Simulation summary

Compound  Space group  Case  Theory  Substitution energy [eV]
rhombohedral Sb2Te3  R-3m  Be substituting for Sb, 1 in 14  rVV10  0.68